First-principles data

## interstitial oxygen in amorphous indium gallium zinc oxide (In:Ga:Zn = 4:1:1), site that at defect charge 0 hosts a peroxo group, with three O–In bonds of 2.22, 2.30 and 2.30 Å from one O and two of 2.16 and 2.17 Å from the other
DFT-r2SCAN results
remark: a learned potential made the glass; not checked against measurements, and a related check on crystals missed; the RPA puts such levels lower in energy; one site in one model; includes a lasting rearrangement of the glass
transition level below conduction band (0/-2): 0.35 eV

## N_O in amorphous In-Zn oxide (In:Zn = 1:1), at the oxygen site with four indium nearest neighbours at 2.08, 2.09, 2.26 and 2.33 Å prior to defect formation
DFT-r2SCAN results
remark: a learned potential made the glass; not checked against measurements, and a related check on crystals missed; the RPA puts such levels lower in energy; one site in one model; includes a lasting rearrangement of the glass
transition level below conduction band (+1/-1): 0.52 eV

## substitutional Cl at the O site in a-InGaZnO with In:Ga:Zn = 2:2:1, in place of an O atom that had two Ga neighbors at 1.83 and 1.87 Å and one In neighbor at 2.19 Å
HISS results
remark: a learned potential made the glass; not checked against measurements; one site in one model
transition level below conduction band (+1/-1): 0.02 eV

## interstitial oxygen in amorphous indium gallium zinc oxide (In:Ga:Zn = 3:2:1), at a site where it rests at charge 0 as a peroxide ion, with O bonded to Ga at 1.93 Å, In at 2.28 Å, and O bonded to In at 2.25 Å
DFT-r2SCAN results
remark: a learned potential made the glass; not checked against measurements, and a related check on crystals missed; a single hole may be bound too weakly; one site in one model; includes a lasting rearrangement of the glass; a lower form of another sort isn't counted
transition level below conduction band (0/-1): -0.13 eV
transition level above valence band (0/-1): 1.57 eV

## Cl_O in amorphous Ga-Zn oxide (Ga:Zn = 1:5), in place of an O atom that had two Ga neighbors at 1.82 and 1.84 Å and one Zn neighbor at 1.98 Å
DFT-r2SCAN results
remark: a learned potential made the glass; not checked against measurements; one site in one model; the ion has left its site, so it's more like an interstitial near a neutral vacancy
transition level below conduction band (+1/-1): -0.05 eV

## N_O in amorphous In-Zn oxide (In:Zn = 1:3), site: O, original first shell: 3 Zn at 1.96/1.96/1.99 Å + 1 In at 2.18 Å
HISS results
remark: a learned potential made the glass; not checked against measurements, and a related check on crystals missed; a single hole may be bound too weakly; one site in one model; may include the glass's own relaxation
transition level below conduction band (+1/0): 1.31 eV
transition level below conduction band (0/-1): 0.81 eV
transition level above valence band (+1/0): 1.50 eV
transition level above valence band (0/-1): 2.00 eV

## F on O's site in amorphous Ga-Zn oxide (Ga:Zn = 2:1), at an O site originally bonded to Ga at 1.81 Å, Ga at 1.88 Å, Zn at 1.99 Å
HISS results
remark: a learned potential made the glass; not checked against measurements; one site in one model
transition level below conduction band (+1/-1): 0.29 eV

## interstitial O in amorphous In-Ga-Zn oxide (In:Ga:Zn = 1:1:4), at a site where it rests at charge 0 as a peroxide ion, with O bonded to Zn at 2.00 Å, In at 2.23 Å, and O bonded to Zn at 1.97 Å, Zn at 1.98 Å
HISS results
remark: a learned potential made the glass; not checked against measurements, and a related check on crystals missed; one site in one model; includes a lasting rearrangement of the glass
transition level below conduction band (0/-2): 1.50 eV
transition level above valence band (0/-2): 1.79 eV